r2SCAN run on CaAs2O6 (P-31m, No. 162) finished: phonon free energy at 50 K = 81 meV atom⁻¹, phonon free energy at 100 K = 80 meV atom⁻¹, phonon free energy at 200 K = 74 meV atom⁻¹, phonon free energy at 298 K = 62 meV atom⁻¹, phonon free energy at 600 K = -8 meV atom⁻¹, phonon free energy at 1000 K = -155 meV atom⁻¹
r2SCAN run on SnO2 (Pbcn) finished: phonon free energy at 50 K = 72 meV atom⁻¹, phonon free energy at 100 K = 71 meV atom⁻¹, phonon free energy at 200 K = 63 meV atom⁻¹, phonon free energy at 298 K = 48 meV atom⁻¹, phonon free energy at 600 K = -31 meV atom⁻¹, phonon free energy at 1000 K = -191 meV atom⁻¹
r2SCAN run on Ba11In6O3 (I4/mcm, No. 140) finished: phonon free energy at 50 K = 15 meV atom⁻¹, phonon free energy at 100 K = 6 meV atom⁻¹, phonon free energy at 200 K = -28 meV atom⁻¹, phonon free energy at 298 K = -73 meV atom⁻¹, phonon free energy at 600 K = -257 meV atom⁻¹, phonon free energy at 1000 K = -560 meV atom⁻¹
r²SCAN+rVV10 run on SiOF2 (P21, No. 4) finished: phonon free energy at 50 K = 86 meV atom⁻¹, phonon free energy at 100 K = 83 meV atom⁻¹, phonon free energy at 200 K = 71 meV atom⁻¹, phonon free energy at 298 K = 52 meV atom⁻¹, phonon free energy at 600 K = -37 meV atom⁻¹, phonon free energy at 1000 K = -207 meV atom⁻¹
r2SCAN run on NaEuAsS4 (Ama2, No. 40) finished: phonon free energy at 50 K = 34 meV atom⁻¹, phonon free energy at 100 K = 29 meV atom⁻¹, phonon free energy at 200 K = 9 meV atom⁻¹, phonon free energy at 298 K = -21 meV atom⁻¹, phonon free energy at 600 K = -157 meV atom⁻¹, phonon free energy at 1000 K = -395 meV atom⁻¹
r2SCAN run on Na2HPO4·H2O (P-1, No. 2) finished: phonon free energy at 50 K = 142 meV atom⁻¹, phonon free energy at 100 K = 140 meV atom⁻¹, phonon free energy at 200 K = 132 meV atom⁻¹, phonon free energy at 298 K = 118 meV atom⁻¹, phonon free energy at 600 K = 48 meV atom⁻¹, phonon free energy at 1000 K = -92 meV atom⁻¹
r²SCAN+rVV10 run on SrSe2 (I4/mcm, No. 140) finished: phonon free energy at 50 K = 22 meV atom⁻¹, phonon free energy at 100 K = 17 meV atom⁻¹, phonon free energy at 200 K = -8 meV atom⁻¹, phonon free energy at 298 K = -45 meV atom⁻¹, phonon free energy at 600 K = -201 meV atom⁻¹, phonon free energy at 1000 K = -468 meV atom⁻¹
r2SCAN run on Er3CrS6 (Pnnm, No. 58) finished: phonon free energy at 50 K = 38 meV atom⁻¹, phonon free energy at 100 K = 35 meV atom⁻¹, phonon free energy at 200 K = 20 meV atom⁻¹, phonon free energy at 298 K = -6 meV atom⁻¹, phonon free energy at 600 K = -126 meV atom⁻¹, phonon free energy at 1000 K = -343 meV atom⁻¹
r²SCAN+U run on Bi2NiO6 (P42/mnm, No. 136) finished: phonon free energy at 50 K = 61 meV atom⁻¹, phonon free energy at 100 K = 59 meV atom⁻¹, phonon free energy at 200 K = 49 meV atom⁻¹, phonon free energy at 298 K = 31 meV atom⁻¹, phonon free energy at 600 K = -62 meV atom⁻¹, phonon free energy at 1000 K = -241 meV atom⁻¹
r²SCAN+rVV10 run on BaGaAlTe4 (P4/nbm, No. 125) finished: phonon free energy at 50 K = 22 meV atom⁻¹, phonon free energy at 100 K = 15 meV atom⁻¹, phonon free energy at 200 K = -13 meV atom⁻¹, phonon free energy at 298 K = -52 meV atom⁻¹, phonon free energy at 600 K = -215 meV atom⁻¹, phonon free energy at 1000 K = -491 meV atom⁻¹
r2SCAN run on delafossite AgAlO2 (R-3m, No. 166) finished: phonon free energy at 50 K = 73 meV atom⁻¹, phonon free energy at 100 K = 71 meV atom⁻¹, phonon free energy at 200 K = 63 meV atom⁻¹, phonon free energy at 298 K = 48 meV atom⁻¹, phonon free energy at 600 K = -31 meV atom⁻¹, phonon free energy at 1000 K = -192 meV atom⁻¹
r²SCAN+rVV10 run on Pt2Te3 (R-3m, No. 166) finished: phonon free energy at 50 K = 23 meV atom⁻¹, phonon free energy at 100 K = 17 meV atom⁻¹, phonon free energy at 200 K = -7 meV atom⁻¹, phonon free energy at 298 K = -43 meV atom⁻¹, phonon free energy at 600 K = -198 meV atom⁻¹, phonon free energy at 1000 K = -462 meV atom⁻¹
r²SCAN+rVV10 run on Pd(AsF6)2 (P-1) finished: phonon free energy at 50 K = 64 meV atom⁻¹, phonon free energy at 100 K = 61 meV atom⁻¹, phonon free energy at 200 K = 49 meV atom⁻¹, phonon free energy at 298 K = 29 meV atom⁻¹, phonon free energy at 600 K = -67 meV atom⁻¹, phonon free energy at 1000 K = -251 meV atom⁻¹
r2SCAN run on Zn2GeSe4 (I-42m, No. 121) finished: phonon free energy at 50 K = 28 meV atom⁻¹, phonon free energy at 100 K = 24 meV atom⁻¹, phonon free energy at 200 K = 2 meV atom⁻¹, phonon free energy at 298 K = -30 meV atom⁻¹, phonon free energy at 600 K = -173 meV atom⁻¹, phonon free energy at 1000 K = -422 meV atom⁻¹
r²SCAN+rVV10 run on Sr4As2Te (Fd-3m, No. 227) finished: phonon free energy at 50 K = 19 meV atom⁻¹, phonon free energy at 100 K = 12 meV atom⁻¹, phonon free energy at 200 K = -16 meV atom⁻¹, phonon free energy at 298 K = -56 meV atom⁻¹, phonon free energy at 600 K = -224 meV atom⁻¹, phonon free energy at 1000 K = -505 meV atom⁻¹
r2SCAN run on spinel CuCr2S4 finished: phonon free energy at 50 K = 44 meV atom⁻¹, phonon free energy at 100 K = 42 meV atom⁻¹, phonon free energy at 200 K = 30 meV atom⁻¹, phonon free energy at 298 K = 8 meV atom⁻¹, phonon free energy at 600 K = -99 meV atom⁻¹, phonon free energy at 1000 K = -300 meV atom⁻¹
r2SCAN run on Ag3CuF7 (Cm, No. 8) finished: phonon free energy at 50 K = 38 meV atom⁻¹, phonon free energy at 100 K = 34 meV atom⁻¹, phonon free energy at 200 K = 16 meV atom⁻¹, phonon free energy at 298 K = -12 meV atom⁻¹, phonon free energy at 600 K = -140 meV atom⁻¹, phonon free energy at 1000 K = -367 meV atom⁻¹
r2SCAN run on Ta2Ir2GaSb (I-42d) finished: phonon free energy at 50 K = 29 meV atom⁻¹, phonon free energy at 100 K = 26 meV atom⁻¹, phonon free energy at 200 K = 7 meV atom⁻¹, phonon free energy at 298 K = -23 meV atom⁻¹, phonon free energy at 600 K = -158 meV atom⁻¹, phonon free energy at 1000 K = -396 meV atom⁻¹
r2SCAN run on Sr2PtAlO6 (P-1, No. 2) finished: phonon free energy at 50 K = 61 meV atom⁻¹, phonon free energy at 100 K = 59 meV atom⁻¹, phonon free energy at 200 K = 49 meV atom⁻¹, phonon free energy at 298 K = 31 meV atom⁻¹, phonon free energy at 600 K = -62 meV atom⁻¹, phonon free energy at 1000 K = -241 meV atom⁻¹
r2SCAN run on Y3AlTiS7 (P63, No. 173) finished: phonon free energy at 50 K = 41 meV atom⁻¹, phonon free energy at 100 K = 38 meV atom⁻¹, phonon free energy at 200 K = 24 meV atom⁻¹, phonon free energy at 298 K = 0.0 meV atom⁻¹, phonon free energy at 600 K = -116 meV atom⁻¹, phonon free energy at 1000 K = -328 meV atom⁻¹
r2SCAN run on K2Na(NH2)3 (P42/m) finished: phonon free energy at 50 K = 165 meV atom⁻¹, phonon free energy at 100 K = 162 meV atom⁻¹, phonon free energy at 200 K = 152 meV atom⁻¹, phonon free energy at 298 K = 134 meV atom⁻¹, phonon free energy at 600 K = 49 meV atom⁻¹, phonon free energy at 1000 K = -108 meV atom⁻¹
r²SCAN+U run on R-MnO2 finished: phonon free energy at 50 K = 83 meV atom⁻¹, phonon free energy at 100 K = 83 meV atom⁻¹, phonon free energy at 200 K = 78 meV atom⁻¹, phonon free energy at 298 K = 68 meV atom⁻¹, phonon free energy at 600 K = 5 meV atom⁻¹, phonon free energy at 1000 K = -133 meV atom⁻¹
r2SCAN run on HfCo2Si2 (I4/mmm, No. 139) finished: phonon free energy at 50 K = 51 meV atom⁻¹, phonon free energy at 100 K = 49 meV atom⁻¹, phonon free energy at 200 K = 38 meV atom⁻¹, phonon free energy at 298 K = 18 meV atom⁻¹, phonon free energy at 600 K = -83 meV atom⁻¹, phonon free energy at 1000 K = -274 meV atom⁻¹
r²SCAN+U run on spodiosite-type Ca2CrO4Cl finished: phonon free energy at 50 K = 61 meV atom⁻¹, phonon free energy at 100 K = 60 meV atom⁻¹, phonon free energy at 200 K = 49 meV atom⁻¹, phonon free energy at 298 K = 29 meV atom⁻¹, phonon free energy at 600 K = -67 meV atom⁻¹, phonon free energy at 1000 K = -250 meV atom⁻¹